## a-In–Ga–Zn–O with cation ratio In:Ga:Zn = 2:3:1, In atom (bonded to 6 O; 3.02 Å from the defect) at interstitial H (charge -1; as H on metal; nearest metals Ga at 1.6 Å, Zn at 1.7 Å, Ga at 2.5 Å, Ga at 3.0 Å and In at 3.0 Å)
HSE06 on r²SCAN geometries results
remark: such values missed their lab check, which had only other elements; a learned potential made the glass; usually not the lowest form at this charge; includes a lasting rearrangement of the glass
C_Q(¹¹⁵In): -161 MHz

## amorphous In-Ga-Zn oxide (In:Ga:Zn = 1:3:2), In atom (bonded to 5 O at 2.05 to 2.25 Å), defect-free, quenched sample 5
r2SCAN results
remark: such values missed their lab check, which had only other elements; a learned potential made the glass; the sign means little, as η is near 1
C_Q(¹¹⁵In): -251 MHz
quadrupolar asymmetry parameter ηQ: 0.94

## amorphous In-Ga-Zn oxide (In:Ga:Zn = 1:3:6), In atom (bonded to 6 O at 2.08 to 2.35 Å), defect-free, quenched sample 1
LAK on r²SCAN geometries results
remark: such values missed their lab check, which had only other elements; a learned potential made the glass
C_Q(¹¹⁵In): -101 MHz

## low-density amorphous InGaZnO4 (5.24 g/cm³), In atom (with a share of the trapped electrons; neighbours O at 2.13, 2.19, 2.21 and 2.29 Å; nearest metal In at 2.81 Å; 1.84 Å from the defect) at an O vacancy (charge 0; the missing O was bonded to 2 In and 1 Ga; nearest metals In at 1.7 Å, In at 1.8 Å, Ga at 2.2 Å, Ga at 2.9 Å and In at 3.4 Å)
r2SCAN results
remark: such values missed their lab check, which had only other elements; a learned potential made the glass; the sign means little, as η is near 1
C_Q(¹¹⁵In): 296 MHz
quadrupolar asymmetry parameter ηQ: 0.96

## a-In–Ga–Zn–O with cation ratio In:Ga:Zn = 3:1:2, In atom (bonded to 4 O; 3.66 Å from the defect) at interstitial H (charge -1; as H on metal; nearest metals Zn at 1.7 Å, Ga at 1.8 Å, In at 2.6 Å, Ga at 3.2 Å and Zn at 3.2 Å)
HSE06 on r²SCAN geometries results
remark: such values missed their lab check, which had only other elements; a learned potential made the glass; usually not the lowest form at this charge
C_Q(¹¹⁵In): 124 MHz

## amorphous In-Ga-Zn oxide (In:Ga:Zn = 2:1:1), In atom (bonded to 5 O; 3.10 Å from the defect) at interstitial H (charge -1; as H on metal; nearest metals Ga at 1.8 Å, In at 2.0 Å, Zn at 2.5 Å, In at 3.1 Å and Ga at 3.2 Å)
LAK on r²SCAN geometries results
remark: such values missed their lab check, which had only other elements; a learned potential made the glass; usually not the lowest form at this charge; the sign means little, as η is near 1
C_Q(¹¹⁵In): -218 MHz

## a-In–Ga–Zn–O with cation ratio In:Ga:Zn = 4:2:3, In atom (bonded to 5 O; 3.49 Å from the defect) at interstitial H (charge -1; as a hydroxyl; nearest metals Zn at 2.5 Å, In at 2.5 Å, In at 2.5 Å, In at 2.7 Å and Zn at 2.9 Å)
HSE06 on r²SCAN geometries results
remark: such values missed their lab check, which had only other elements; a learned potential made the glass; it may ionize in a larger cell; metals trap two of the electrons, and in HSE06 such forms are almost never as stable as charge +1
C_Q(¹¹⁵In): -255 MHz

## a-In–Ga–Zn–O with cation ratio In:Ga:Zn = 3:2:1, In atom (bonded to 6 O; 3.01 Å from the defect) at interstitial H (charge -1; as a hydroxyl; nearest metals Ga at 2.3 Å, Zn at 2.5 Å, Ga at 2.6 Å, In at 2.8 Å and In at 2.8 Å)
HSE06 on r²SCAN geometries results
remark: such values missed their lab check, which had only other elements; a learned potential made the glass; metals trap two of the electrons, and in HSE06 such forms are almost never as stable as charge +1; includes a lasting rearrangement of the glass; the sign means little, as η is near 1
C_Q(¹¹⁵In): -337 MHz

## a-In–Ga–Zn–O with cation ratio In:Ga:Zn = 10:1:1, In atom (neighbours O at 2.13, 2.19, 2.20, 2.24 and 2.26 Å; H at 1.89 Å; nearest metal Ga at 3.23 Å; 1.89 Å from the defect) at an O vacancy holding two H (charge +2; as one H on metal and a hydroxyl; the missing O was bonded to 2 In, 1 Ga and 1 Zn; nearest metals In at 2.1 Å, Zn at 2.2 Å, In at 2.2 Å, Ga at 2.4 Å and Ga at 3.7 Å)
r2SCAN results
remark: such values missed their lab check, which had only other elements; a learned potential made the glass
C_Q(¹¹⁵In): 130 MHz
quadrupolar asymmetry parameter ηQ: 0.55

## amorphous ternary oxide containing indium and zinc in a mole ratio of 1 to 3, In atom (bonded to 5 O at 2.02 to 2.56 Å), defect-free, quenched sample 4
r2SCAN results
remark: such values missed their lab check, which had only other elements; a learned potential made the glass
C_Q(¹¹⁵In): -250 MHz
quadrupolar asymmetry parameter ηQ: 0.69

## amorphous In-Zn oxide (In:Zn = 1:1), In atom (bonded to 6 O; 3.31 Å from the defect) at interstitial H (charge +1; as a hydroxyl; nearest metals In at 2.5 Å, In at 2.6 Å, In at 2.9 Å, In at 3.2 Å and Zn at 3.2 Å)
HSE06 on r²SCAN geometries results
remark: such values missed their lab check, which had only other elements; a learned potential made the glass; includes a lasting rearrangement of the glass; the sign means little, as η is near 1
C_Q(¹¹⁵In): -93 MHz

## amorphous In-Ga-Zn oxide (In:Ga:Zn = 3:1:1), In atom (bonded to 5 O at 2.07 to 2.16 Å), defect-free, quenched sample 2
r²SCAN with semicore states results
remark: such values missed their lab check, which had only other elements; a learned potential made the glass
C_Q(¹¹⁵In): 336 MHz